First-principles data

When N on O's site next to Y on Zr's site in monoclinic ZrO2 (P21/c) (charge +3, spin 1/2, on the O site with 3 Zr at a mean 2.09 Å, about C1 symmetry, nucleus: Y with 6 O at 2.16 to 2.35 Å, part of the defect, 3.63 Å from the atom with the most spin) is calculated with HSE, the Voronoi atomic spin population ρ is 0.001 electrons.
We ran rev-vdW-DF2 on dissociation of adsorbed SiH4 into SiH3* and H* on Si-terminated NbSi2(10-12) bearing 7.8 CH3 per nm² (A = 1.53 nm²) (remark: the surface itself rearranges; the layer rearranges into a higher form than its reference, and a lower one may exist; may include a further rebuilding of the surface) and found that its stretched Si-H bond length in the TS geometry (bond breaking) is 2.11 Å, its magnitude of the imaginary frequency at the transition state in the rigid-slab approximation is 352 cm^-1, its q_ads(TS), net Bader charge is -0.65 e and its ΔZPE‡ (forward) is -0.04 eV.
We ran r2SCAN+rVV10 on the band of the Al-O stretch of OH bonded to two Al (one mode per cell) at the reacting site after the step O-H* + O-SiMe2(NMe2)* → (O)2SiMe2* + HNMe2 (earlier: SiMe2(NMe2)2 binds at O-H and loses NMe2 as HNMe2) on hydroxylated α-Al2O3(0001) surface with 15.3 bridging OH groups per nm² (simulation cell of 1.4 nm²) (remark: the product may have lower forms; less sure, as it couples to atoms that were held) and found that its relative weight of the specified vibration in the band is 79 %.
We ran r²SCAN on the Mg-S pair (Mg_{Si}–S_{C}) in 4H-silicon carbide (P6_3mc, hexagonal) (4H polytype, charge 0, C3v symmetry, local vibrational mode: the highest of 3, mostly of atoms other than the defect's Mg, 2-fold degenerate) (remark: may lie within the host's longitudinal optical band) and found that its harmonic wavenumber is 978 cm^-1.
We ran GGA-PBEsol on diffusion of the pair of substitutional Cl and a vacancy on Al sites along the Σ5 (310)[001] symmetric tilt grain boundary in θ-CuAl2 (remark: not checked against measurements) and found that its segregation energy relative to the same defect in bulk CuAl2 (negative = favourable) is -1.49 eV.
When the second transition state in the aqueous cleavage of the Si-N bond of Si(OSiH3)(NH2)2-NHSiH3 (a cluster model of silicon oxynitride) by water (helped by NH3) (3 further explicit waters, etchant at 1 mol/L, associative path; at this point: H transfer) is calculated with ωB97M-V/SMD//B3LYP-D4, the bond order (Wiberg) of the Si–N linkage to the departing fragment is 0.73, the charge of the central Si in Knizia's intrinsic atomic orbital scheme is 1.73 e and the IAO atomic charge on the departing N atom is -1.18 e.
When diffusion of the pair of substitutional S and a vacancy on Ir sites along the Σ5 (310)[001] symmetric tilt grain boundary in CsCl-type IrAl is calculated with GGA-PBEsol (remark: not checked against measurements), the segregation energy relative to the same defect in bulk IrAl (negative = favourable) is -1.29 eV.
We ran PBEsol ΔSCF on HSE06 geometries on a C atom (bonded to 4 Si at 1.81 to 1.87 Å; 2.8 Å from the defect's centre; 1.5 Å into the 4H-SiC from the interface at the Si face (0001) of 4H-SiC) at interstitial H (charge -1; 0.7 Å into the amorphous SiO2 from the interface at the Si face (0001) of 4H-SiC) in a stack of nitrogen-containing SiO2 on the ±(0001) surfaces of 4H-SiC (remark: atoms' shifts narrowly missed their lab check; one small model of the interface) and found that its C 1s XPS peak shift toward higher binding energy relative to the mean line inside defect-free 4H-SiC is -0.92 eV, its C 1s binding energy shift due to initial-state effects, relative to the line averaged over the 4H-SiC interior before the defect is introduced is -1.06 eV and its final-state (FS) part of the carbon 1s photoemission line shift from the interior average of the 4H-SiC in the absence of the defect is 0.14 eV.
We ran HSE on Fe on In's site with added H near the interface of amorphous HfO2 on amorphous In2O3 (3.0 Å into the amorphous In2O3 from interface 1) (remark: one site in one model; this method missed its lab check) and found that its isotropic Fe-57 hyperfine coupling constant of the atom with the largest spin density, charge state +4 is -20.0 MHz.
When gaseous Pt(MeCp)HMe2 (name: hydridodimethyl(methylcyclopentadienyl)platinum) is calculated with binary-encounter-Bethe (BEB) theory on Hartree-Fock orbitals with an ωB97M-V threshold (remark: not checked against measurements), the total electron-impact ionization cross section at the peak is 25.5 Å² and the E(σ_max) for electron-impact ionization is 74 eV.
We ran ωB97M-V/SMD//B3LYP-D4 on the third transition state in the aqueous cleavage of the Zn-O bond of Zn(OH)(H2O)2-OIn(OH)2(H2O) (a cluster model of an oxide of In, Ga, Zn or Sn, such as IGZO or ITO) by oxalic acid (3 further explicit waters, etchant at 1 mol/L, a path on which the metal first binds the new group; at this point: Zn-O breaks) and found that its charge of the central Zn in Knizia's intrinsic atomic orbital scheme is 1.56 e and its IAO atomic charge on the departing O atom is -0.93 e.
We ran optB88-vdW//rev-vdW-DF2 on the reaction WO2Cl2(g) + CH3OH(g) → W(s) + CO2(g) + 2 HCl(g) + H2O(g) (remark: this method missed its lab check, putting depositions too far uphill) and found that its electronic contribution to the reaction energy is 1.87 eV, its ΔG_rxn (200 °C, each gas at 1 bar) is 0.55 eV, its ΔG_rxn (300 °C, each gas at 1 bar) is 0.31 eV and its ΔG_rxn (400 °C, each gas at 1 bar) is 0.07 eV.
When the Ge-Zn pair (Ge_{In}–Zn_{In}) in bixbyite indium oxide (charge +1, spin 1/2, on the In site with 6 O at a mean 2.18 Å and the In site with 6 O at a mean 2.19 Å, about C1 symmetry, nucleus: In with 6 O at 2.11 to 2.43 Å, 2.43 Å from the atom with the most spin) is calculated with DD-PBE0 on HSE06 geometries (remark: a lower, rearranged state exists), the e²Qq/h of ¹¹⁵In is -134 MHz and the Voronoi atomic spin population ρ is -0.004 electrons.
When oxygen vacancy (V_O) close to the interface between amorphous La2O3 and amorphous HfO2 (z = 0.5 Å into a-HfO2 (z = 0 at interface 1), bonding neighbors: 2 Hf, 2 La) is calculated with HSE (remark: one site in one model; this method missed its lab check), the +1/0 CTL referenced to the VBM of amorphous La2O3 is 3.62 eV, the E_CBM(a-La2O3) − ε(+1/0) is 1.10 eV, the +1/0 CTL referenced to the VBM of amorphous HfO2 is 4.30 eV and the E_CBM(a-HfO2) − ε(+1/0) is 1.25 eV.
When Zr on Al's site next to a vacancy of N in wurtzite AlN (P63mc) (charge 0, spin 1, about Cs symmetry, nucleus: Al with 3 N at 1.89 to 1.92 Å, 2.84 Å from the atom with the most spin) is calculated with r2SCAN on HSE06 geometries, the quadrupole coupling constant C_Q(²⁷Al) is 6.60 MHz and the Voronoi atomic spin population ρ is 0.202 electrons.
When one impact of a neutral 25 eV H atom on free-standing single-layer hexagonal BN (incident along the normal, aimed at a point 0.1 Å from the highest B atom, on a line that passes 0.10 Å from B at the top and 1.38 Å from N at the top, slab at 0 K) is calculated with r2SCAN molecular dynamics (remark: one trajectory, not a mean), the max. H depth relative to the highest host atom (positive below, negative above) is -0.51 Å, the distance of closest approach between the projectile and any B atom is 0.54 Å, the distance of closest approach between the projectile and any N atom is 1.45 Å, the maximum B recoil energy in the slab is 5.87 eV and the maximum N recoil energy in the slab is 0.81 eV.
When an O atom (neighbours Ga at 1.81 Å (which has 4 O), Ga at 1.82 Å (4 O), Zn at 2.09 Å (4 O)) in amorphous ternary oxide containing gallium and zinc in a mole ratio of 5 to 1 (quenched, defect-free, sample ID 8, 1 eV broadening applied, energy calibrant: measured ZnO peak) is calculated with r2SCAN with a full core hole (remark: not checked against measurements; a learned potential made the glass), the peak absorption cross section at the oxygen K edge (1st peak out of 2) is 1.11 Mb and the maximum cross-section σ_max of O K-edge absorption peak 2 of 2 is 0.77 Mb.
When an O atom (bonded to 2 In and 2 Ga at 1.90 to 2.46 Å) in amorphous In-Ga-Zn-O (In:Ga:Zn = 1:4:1) (quenched sample no. 5, free of defects) is calculated with HSE06 on r2SCAN geometries (remark: such values missed their lab check; a learned potential made the glass), the ¹⁷O quadrupolar coupling constant C_Q is 2.31 MHz.
We ran r2SCAN+rVV10 with HSE06 band edges on the Ag interstitial in zinc telluride (F-43m, cubic) (chemical potentials referenced to the elemental phases) (remark: a lower state may be missing; not checked against measurements) and found that its defect formation energy at mid-gap is 1.47 eV and its thermodynamically stable charge state at E_F = E_VBM + E_g/2 is 1 e.
When the gas-phase reaction Sr(NEt2)2 → SrH(NEt2) + EtN=CHMe is calculated with transition-state theory on ωB97M(2)//PBE0-D3(BJ) (remark: not checked against measurements; the saddle lies below the separated products), the log10 of the first-order rate coefficient at the high-pressure limit, in s⁻¹, at 200 °C is 2.9.
We ran PBEsol on r2SCAN+rVV10 geometries on a free-standing (101) film of 8 cation layers cut from polar orthorhombic (Pca21) HfO2 (polar axis c, with 3 H2O taken up on each face per 36 Å² cell) (remark: not checked against measurements; it may have no barrier to the lower form; sensitive to the arrangement of H; only metastable) and found that its vacuum level difference between the polar faces (positive minus negative) is -2.59 eV.
We ran DD-PBE0 on HSE06 geometries on the N-H pair (N_{O}–H_{i}) in magnesium oxide (Fm-3m, cubic) (charge -1, spin 1/2, about Cs symmetry, nucleus: Mg with 1 H at 1.88 Å and 6 O at 2.08 to 2.19 Å, 1.88 Å from the atom with the most spin, mean of 2 alike) (remark: this charge is never the stable one) and found that its magnesium-25 quadrupole coupling constant eQV_zz/h is -1.61 MHz and its Voronoi atomic spin population ρ is -0.002 electrons.
When an O atom (bonded to 3 In and 1 Zn; 3.39 Å from the defect) at interstitial H (charge -1; as H on metal; nearest metals Zn at 1.6 Å, In at 2.0 Å, In at 2.7 Å, Ga at 3.1 Å and In at 3.4 Å) in amorphous In-Ga-Zn-O (In:Ga:Zn = 3:1:1) is calculated with LAK on r2SCAN geometries (remark: such values missed their lab check; a learned potential made the glass; usually not the lowest form at this charge; the sign means little, as η is near 1), the ¹⁷O quadrupolar coupling constant C_Q is 1.27 MHz.
When the cleavage of adsorbed RuCl2(CO)3 to adsorbed RuCl(CO)3 plus adsorbed Cl on Ru/Si-terminated CsCl-type RuSi(110) precovered to 16.5 Ru per nm² (A = 0.97 nm²) is calculated with harmonic transition-state theory on RPBE//rev-vdW-DF2 (remark: the program warned about an electronic state; no saddle, as the path falls straight to the products; may be too fast, as any rise to the separated fragments isn't counted; further bonds break past the saddle), the log10 of the reactive uptake coefficient per gas-surface collision at T = 300 °C is 0.0.
We ran harmonic transition-state theory on optB88-vdW//rev-vdW-DF2 on SiN(CH3)2(ads) + H(ads) → HN(CH3)2(ads) + Si(ads) on Si-terminated HfSi(210) (axes b < c < a) (remark: the same calculation in rev-vdW-DF2 missed its lab check on barriers) and found that its log₁₀(k_1/s⁻¹), forward step, per site with θ = 1 for each adsorbed reactant, T = 200 °C is -3.8, its log₁₀(k_1/s⁻¹), forward step, per site with θ = 1 for each adsorbed reactant, T = 300 °C is -0.8, its log₁₀(k_1/s⁻¹), forward step, per site with θ = 1 for each adsorbed reactant, T = 400 °C is 1.4 and its log10 of the site-normalized backward rate constant in s⁻¹ at unit coverages, 300 °C is -0.7.
When substitutional Mn on the Ti site in anatase titanium dioxide (charge -1, spin 2, about D2d symmetry, nucleus: Mn with 6 O at 1.90 to 2.02 Å, part of the defect and with the most spin) is calculated with DD-PBE0 on HSE06 geometries (remark: transition-metal guests' couplings missed their lab check; the orbital term is left out, and may be large), the ⁵⁵Mn isotropic hyperfine coupling constant is -146 MHz and the dipolar part T of the ⁵⁵Mn hyperfine interaction (A∥ = a_iso + 2T) is -32.3 MHz.
When the Al(acac)I2* → AlI2* + acac* step on the aluminum-terminated NiAl(100) surface (acac: acetylacetonate) is calculated with RPBE//rev-vdW-DF2 (remark: this method puts whole depositions too far uphill; an adsorbate has partly split), the ΔE_rxn (species adsorbed separately) is 0.25 eV.
When the reaction Sc(Me-amd)Cp2(g) + 25/4 [AlH(CH3)2]2(g) → Al3Sc(s) + 2 AlCp(g) + 15/2 Al(CH3)3(g) + C2H4(g) + 2 HCN(g) + 13/2 H2(g) + 5/2 CH4(g) (Me-amd: N,N'-dimethylacetamidinate) is calculated with r2SCAN+rVV10//rev-vdW-DF2 (remark: this method missed its lab check, putting depositions too far uphill), the electronic contribution to the reaction energy is 11.79 eV, the ΔG_rxn (200 °C, each gas at 1 bar) is 1.50 eV, the ΔG_rxn (300 °C, each gas at 1 bar) is -0.45 eV and the ΔG_rxn (400 °C, each gas at 1 bar) is -2.38 eV.
When a 4-atom Mn cluster on Al(111) (unreacted with the surface) is calculated with RPBE (remark: the same calculation in r2SCAN+rVV10 missed its lab check), the E(heaped or upright) − E(flat-lying) is 0.58 eV.
We ran RPBE on rescaled rev-vdW-DF2 geometries on Cu(100) with subsurface interstitial H (adsorbate density 15.4 H nm⁻² (9/cell), lowest-energy subsurface position of the weakest-bound atom for depths down to 2.15 Å, remaining adsorbates on the surface) (remark: the same calculation in rev-vdW-DF2 missed its lab check on pure metals; a host atom moved far off its site; metastable, as a structure with another adatom moved lies lower) and found that its energy relative to adsorbed H is -0.20 eV.
When the aqueous cleavage of the Si-N bond of Si(NHSiH3)2(NH2)-NH2 (a cluster model of silicon nitride) by H3PO4 (3 further explicit waters, etchant at 1 mol/L, associative path) is calculated with ωB97M-V/SMD//B3LYP-D4 (remark: this method missed its lab check), the Gibbs free energy of the first intermediate (adduct) relative to the separated reactants at 25 °C is -34.2 kJ mol⁻¹, the G_rel of the 2nd TS (2 H transfers, T = 25 °C, zero at isolated reactants) is -25.5 kJ mol⁻¹, the relative free energy at 25 °C of the adduct formed as the second intermediate, with the sum of the isolated reactants set to zero is -46.4 kJ mol⁻¹ and the TS3 free energy vs. free reactants (Si-N bond rupture, 25 °C) is -33.9 kJ mol⁻¹.
We ran HSE06 ΔSCF on an O atom (bonded to 3 Zr at 2.02 to 2.12 Å; 2.8 Å from the defect's centre; 5.6 Å into the amorphous Hf0.5Zr0.5O2 from the interface) at interstitial H (charge -1; 3.0 Å into the amorphous Hf0.5Zr0.5O2 from the interface) in a stack of amorphous Hf0.5Zr0.5O2 on amorphous SiO2 (remark: atoms' shifts narrowly missed their lab check; one small model of the interface) and found that its O 1s binding energy shift relative to the average inside the defect-free amorphous Hf0.5Zr0.5O2 is -0.59 eV.